Calculated properties

* the gas-phase dissociative electron attachment e⁻ + TiOI2 → TiI2⁻ + O: PBE0-D3(BJ)//ωB97X-D3(BJ) (remark: not checked against measurements; a ground state's spin is unsure) 0 K thermochemical threshold energy 4.52 eV
* (Y, Al) co-substituted perovskite CaTiO$_{3}$ (3 Y on Ca sites and 3 Al on Ti sites per 8 formula units), SG P1, 1 SQS cell, unstressed: r²SCAN+rVV10 (remark: not checked against measurements) mean Al–X distance (X = bonded atom) 1.914 Å, shortest Al–X bond (X = any bonded atom) 1.883 Å, effective coordination number of Al 6, largest Al displacement magnitude u$_{max}$ from ideal positions 0.03 Å, largest O displacement magnitude u$_{max}$ from ideal positions 0.60 Å
* adsorbate-free Rh (111) facet, surface Rh atom (bonded to H and 9 Rh; level with the adsorbate-free surface's top heavy atom; one of 3 alike) beside reacted HBr (split into Br (on Rh) and H (on Rh)), areal coverage of 1.01 per square nanometer: PBEsol ΔSCF on r²SCAN+rVV10 geometries (remark: other products may be lower) Rh 3d5/2 core-level binding energy relative to E$_{F}$ (calibrated against one experimental peak) 306.79 eV, Rh 3d5/2 CLS relative to the substrate component -0.43 eV
* a-InGaZnO$_{4}$ (cooling rate 270 K/ps), O atom (bonded to 2 In and 2 Zn at 1.91 to 2.31 Å), pristine, quenched model 7: r²SCAN with semicore states (remark: such values missed their lab check; a learned potential made the glass) C_Q (e²qQ/h) of ¹⁷O -3.33 MHz
* wurtzite AlN with B on 4.17% of the cation sites, stress-free, one quasi-random Al46B2N48 cell: LDA longitudinal bulk acoustic wave velocity along the c axis, open circuit 11.07 km s⁻¹
* fragmentation of adsorbed AlH(CH$_{3}$)$_{2}$F into AlH(CH$_{3}$)F and CH$_{3}$ adspecies on Al-terminated Al$_{3}$Ta(110): rev-vdW-DF2 breaking Al-C bond distance at the TS 2.59 Å, magnitude of the TS imaginary frequency with the slab atoms held fixed 93 cm⁻¹, ZPE correction to E$_{a}$,fwd 0.00 eV
* hydroxylated monoclinic HfO2(-111), with 2.3 terminal OH and 2.3 bridging OH per nm², C atom (in C7H9Ru; bonded to 3 C and Ru) of the adsorbed product of the step O-H* + Ru(EtCp)(dmpd) → O-Ru(EtCp)* + Hdmpd (dmpd = 2,4-dimethylpentadienyl), coverage 0.76 per nm²: r²SCAN ΔSCF on r²SCAN+rVV10 geometries (remark: its lab check passed, but had no case like this; the product may have lower forms) E$_{B}$(C 1s) (adsorbate-free surface E$_{vac}$ = 0, calibrated to one experimental line) 290.18 eV
* single Hf-for-Ti substitution 1.3 Å under the terminating Al plane of Al$_{3}$Ti(110): rev-vdW-DF2 (remark: this method missed its lab check on pure metals; reference state: run without spin, though it may be magnetic) segregation energy relative to the equivalent site 4.0 Å below the surface (negative if this site is favored) -0.01 eV
* InP, O-P pair (OP–PIn), most stable configuration of each charge state: HSE06 E$_{f}$(strained) − E$_{f}$(unstrained) for q = +1 at E$_{F}$ = E$_{VBM}$, hydrostatic ΔV/V$_{0}$ = -1.5% -176 meV, E$_{f}$(strained) − E$_{f}$(unstrained) for q = +1 at E$_{F}$ = E$_{VBM}$, hydrostatic ΔV/V$_{0}$ = +1.5% 165 meV, formation energy shift for q = +1 at E$_{F}$ = E$_{V}$ under -2% in-plane biaxial strain on (001), energetically preferred orientation -164 meV, formation energy shift for q = +1 at E$_{F}$ = E$_{V}$ under +2% in-plane biaxial strain on (001), energetically preferred orientation 315 meV, formation energy at -1% strain under [110] uniaxial stress relative to the unstrained crystal, charge state +1, energetically most favourable orientation, Fermi level at the valence band maximum -72 meV, formation energy at +1% strain under [110] uniaxial stress relative to the unstrained crystal, charge state +1, energetically most favourable orientation, Fermi level at the valence band maximum 12 meV
* Ta(NtBu)(NEt2)3 adsorbed on bare Cu2O(111), molecular adsorption, coverage 0.81 nm⁻²: r²SCAN+rVV10 (remark: the surface is metastable, as it has a lower form) shortest bond from adsorbate Ta to surface O 2.27 Å, shortest bond from adsorbate N to surface Cu 1.95 Å, shortest bond from adsorbate H to surface Cu 1.72 Å, largest change in tantalum-nitrogen bond length on adsorption 0.233 Å, largest change in carbon-hydrogen bond length on adsorption 0.075 Å, largest change in carbon-nitrogen bond length on adsorption 0.039 Å
* zinc blende AlN doped with 16.7% Sc on the cation sites, σ = 0, single SQS configuration, Al$_{40}$Sc$_{8}$N$_{48}$: HSE06 on r²SCAN+rVV10 geometries (remark: not checked against measurements) ΔE relative to wurtzite 68.3 meV per formula unit
* monoclinic ZrO2 (space group P21/c), C on O's site, charge +3, spin 1/2, on the O site with 3 Zr at a mean 2.09 Å, about C1 symmetry, nucleus: O with 1 C at 1.38 Å and 2 Zr at 2.21 to 2.23 Å, 1.38 Å from the atom with the most spin: HSE06 p contribution to the site's PAW-sphere spin magnetisation 0.078 electrons